Co2GaZn (Fm-3m, No. 225) by N12 => density of states within about 0.2 eV of the Fermi level 0.521 states/eV per atom, mean Fermi velocity 3.975 10⁵ m/s
HgZn4TeS4 (P1) by PET-OMAD-S (machine-learned potential) => energy of formation -0.60 eV/atom